DFT results

C54 titanium disilicide, +2% biaxial (010) strain at constant perpendicular cell length by HISS => D(E) averaged from about 0.2 eV below to about 0.2 eV above EF 0.279 states/eV per atom
AgGeBi (P3m1, #156) by AM05 => D(E) averaged from about 0.2 eV below to about 0.2 eV above EF 0.420 states/eV per atom, Fermi-surface average of vF 8.573 10⁵ m/s
Mg-Ir-Zn compound MgIrZn₂ (I4/mmm, #139) by HSE06 => D(E) averaged from about 0.2 eV below to about 0.2 eV above EF 0.294 states/eV per atom, Fermi-surface average of vF 8.038 10⁵ m/s, polycrystalline shear modulus in the Voigt-Reuss-Hill approximation 51.96 GPa, aggregate Young's modulus Y (VRH) 137.5 GPa, elastic modulus C11 153.4 GPa, elastic modulus C12 120.5 GPa
Mg₆Si₂N (Fm3̄m, #225) by BLYP => D(E) averaged from about 0.2 eV below to about 0.2 eV above EF 0.435 states/eV per atom
MnCu2SnTe3Se (Cm) by r²SCAN => D(E) averaged from about 0.2 eV below to about 0.2 eV above EF 0.066 states/eV per atom, spin polarization near the Fermi level 0.93 %, maximum site-projected spin moment 4.391 Bohr magnetons
Zr-Co-Al compound Zr₂Co₃Al (R3̄m, #166) by MS-B86bl => D(E) averaged from about 0.2 eV below to about 0.2 eV above EF 0.790 states/eV per atom
Ca-Ag-Cu compound Ca₃Ag₂Cu (Cmmm, #65) by HSE06 => D(E) averaged from about 0.2 eV below to about 0.2 eV above EF 0.644 states/eV per atom
Ga4AlN4P (R3m) by HSE06 => D(E) averaged from about 0.2 eV below to about 0.2 eV above EF 0.044 states/eV per atom
Nb2Cr3Mo (R-3m), -0.5% biaxial strain in the (0001) plane by LDA => D(E) averaged from about 0.2 eV below to about 0.2 eV above EF 1.227 states/eV per atom
ZrCdGa2 (P4/mmm), at 1.5 GPa by PBEsol => D(E) averaged from about 0.2 eV below to about 0.2 eV above EF 0.295 states/eV per atom, Fermi-surface average of vF 7.618 10⁵ m/s
barium scandium tin oxide (Ba₂ScSnO₆) (Fm3̄m, #225) by LDA => D(E) averaged from about 0.2 eV below to about 0.2 eV above EF 0.791 states/eV per atom, polycrystalline shear modulus in the Voigt-Reuss-Hill approximation 75.66 GPa, aggregate Young's modulus Y (VRH) 194.6 GPa, elastic modulus C11 282.6 GPa, elastic modulus C12 86.01 GPa, elastic modulus C44 63.44 GPa
Cu3Zn5 (Cmmm), on the lattice of Pt3Zn5 by HSE06 => D(E) averaged from about 0.2 eV below to about 0.2 eV above EF 0.181 states/eV per atom
Mg-Cu-In-Sn compound MgCuInSn (P3m1, #156) by r2SCAN+SOC => D(E) averaged from about 0.2 eV below to about 0.2 eV above EF 0.244 states/eV per atom
Pt-Cu-In compound PtCu₂In (P4/mmm, #123) by SCAN => D(E) averaged from about 0.2 eV below to about 0.2 eV above EF 0.352 states/eV per atom, Fermi-surface average of vF 7.555 10⁵ m/s
Mg-Rh-Cu compound Mg₄RhCu (I422, #97), shear strain of +4.5% between the [110] and [001] directions by LDA => D(E) averaged from about 0.2 eV below to about 0.2 eV above EF 0.257 states/eV per atom
L12 CrNi₃ (Pm3̄m, #221), uniaxial strain ∥ [001]: -2% by WC => D(E) averaged from about 0.2 eV below to about 0.2 eV above EF 1.164 states/eV per atom, Fermi-surface average of vF 2.074 10⁵ m/s, spin polarization near the Fermi level 77.16 %, maximum site-projected spin moment 2.268 Bohr magnetons
ruthenium iridium silicide (RuIr₂Si₂) (P3̄m1, #164) by r2SCAN+rVV10 => D(E) averaged from about 0.2 eV below to about 0.2 eV above EF 0.514 states/eV per atom
Ba-Ca-Mg compound BaCaMg (I4mm, #107) by HSE06 => D(E) averaged from about 0.2 eV below to about 0.2 eV above EF 1.026 states/eV per atom, Fermi-surface average of vF 3.079 10⁵ m/s
indium telluride (In₃Te₄) (R3̄m, #166), ε_biax = +1% in the (0001) plane by LDA (VWN) => D(E) averaged from about 0.2 eV below to about 0.2 eV above EF 0.295 states/eV per atom
CsCl-type CoGa by HSE06 => D(E) averaged from about 0.2 eV below to about 0.2 eV above EF 0.270 states/eV per atom, Fermi-surface average of vF 3.713 10⁵ m/s
Mg-Hf-Zr compound Mg₃Hf₄Zr₂ (P1̄, #2), P = 2 GPa by SG4 => D(E) averaged from about 0.2 eV below to about 0.2 eV above EF 0.578 states/eV per atom
Y-Pd-Sn compound YPd₅Sn (P4/mmm, #123) by LDA+SOC => D(E) averaged from about 0.2 eV below to about 0.2 eV above EF 0.193 states/eV per atom
Lu-Cu-Ga compound LuCuGa (P6₃/mmc, #194) by vdW-DF-cx => D(E) averaged from about 0.2 eV below to about 0.2 eV above EF 0.523 states/eV per atom
Ti-Au compound TiAu₂ (I4/mmm, #139), +2.4% biaxial (100) strain at constant perpendicular cell length by HSE06 => D(E) averaged from about 0.2 eV below to about 0.2 eV above EF 0.329 states/eV per atom, spin polarization near the Fermi level 24.26 %, maximum site-projected spin moment 0.886 Bohr magnetons, strain energy 15.50 meV per atom, average in-plane stress (tensile positive) 5.683 GPa